Computed values

CrNpO6Y (space group #163) was studied in HSE06, where its computed minimum direct band gap equals 3.06 eV.
Within r²SCAN, O8PtS2Sr (space group #12) is found to have a Vzz(Sr) of -6.44 ×10²¹ V/m², a ηQ(Sr) of 0.19, a Sr NQCC (absolute value) of 47.5 MHz, a highest ν_NQR(Sr) of 7.89 MHz, a Vzz(S) of -3.13 ×10²¹ V/m² and a ηQ(S) of 0.53.
Pt3Cu (space group R-3m) was studied in r²SCAN, where its density of electronic states at εF equals 1.09 per eV per atom.
LaMg11Rh (space group #12) was studied in r²SCAN, where its unscreened free-carrier plasma energy ħω_p equals 3.76 eV, its minimum Drude plasma frequency over polarization directions equals 3.46 eV, its lowest plasmon energy ħω_pl equals 11.39 eV, its plasmonic quality factor −ε1/ε2 at 633 nm equals 0.83, its solar absorptance of an opaque sample equals 29 % and its visible light transmission (VLT) through a 10 nm film equals 26 %.
Within r²SCAN, the 121Sb Mössbauer effect in O6Pd2Sb (space group #136) is found to have a Sb Mössbauer isomer shift with respect to InSb of 6.10 mm/s, a nuclear quadrupole coupling constant of antimony of -2.22 mm/s, a Vzz(Sb) of 5.07 ×10²¹ V/m² and a ηQ(Sb) of 0.78.
Cr2MnO24P6V3 (space group #1) was studied in r2SCAN+U shifted to the HSE06 gap, where its index of refraction at 589 nm along a principal axis tilted 45° from b equals 1.72, its 589 nm refractive index along an indicatrix axis inclined at 48° to a equals 1.75 and its n(589 nm) at 25° from c equals 1.86.
AgCa2Sr8 (space group #71) was studied in r²SCAN, where its ΔEf equals -0.01 eV/atom.
In4Rh5Zr (space group #123) was studied in r²SCAN, where its perceptual lightness L* equals 73, its CIELAB red-green coordinate a* equals 0.00, its CIELAB b* (+ yellow, − blue) equals 4 and its chroma C* equals 4.
CaO4Y2 (space group #227) was studied in r²SCAN, where its Y 4d orbital occupancy per atom equals 1.2, its centroid of the occupied Y 4d PDOS (E_VBM = 0) equals -1.67 eV, its O 2p orbital occupancy per atom equals 5.1 and its centroid of the occupied O 2p PDOS (E_VBM = 0) equals -1.14 eV.
Within r²SCAN, Mg2RhSc (space group #139) is found to have an ε2^inter(0.5 eV) of 72, an ε2^inter(0.75 eV) of 80, an ε2^inter(1 eV) of 39, an ε2^inter(1.25 eV) of 25, an ε2^inter(1.5 eV) of 18 and an ε2^inter(2 eV) of 12.
BaCaFeO6Sr (space group #216) was studied in r2SCAN+U, where its total magnetic moment per atom equals 0.40 Bohr magnetons per atom.
Mg4Au3 (space group R-3m) was studied in r²SCAN, where its elastic constant C11 equals 128 GPa, its elastic constant C12 equals 57.5 GPa, its elastic constant C13 equals 43.4 GPa, its elastic constant C33 equals 126 GPa, its elastic constant C44 equals 35.4 GPa and its elastic constant C14 equals -5.6 GPa.